Simulation summary

We ran r²SCAN on NiHg (Pm-3m) and found that its ΔH_f is 0.23 eV per atom.

We ran r2SCAN+rVV10 on Cs3PbIn3Br8 (R-3m) and found that its ΔH_f is -1.26 eV per atom.

When CoRuIr2O8 (Cmmm) is calculated with r2SCAN+U, the ΔH_f is -1.14 eV per atom.

We ran r²SCAN on Y2FeIrGa4 (Amm2) and found that its ΔH_f is -0.62 eV per atom.

When MoMnNi2P4 (Pmm2) is calculated with r²SCAN, the ΔH_f is -0.53 eV per atom.

We ran r²SCAN on Mg4RhSn2 (Cmmm) and found that its ΔH_f is -0.27 eV per atom.

We ran r²SCAN on SrRhCuAs2 (I-4m2) and found that its ΔH_f is -0.69 eV per atom.

We ran r²SCAN on GaZr4N2S (P-6m2) and found that its ΔH_f is -1.54 eV per atom.

When CaLa3C (P21/c) is calculated with r²SCAN, the ΔH_f is -0.08 eV per atom.

We ran r²SCAN on VAu (C2/m) and found that its ΔH_f is -0.04 eV per atom.

When Zn6GaAl12 (R-3) is calculated with r²SCAN, the ΔH_f is 0.05 eV per atom.

When Sr8Bi5Te (I-4) is calculated with r2SCAN+rVV10, the ΔH_f is -1.25 eV per atom.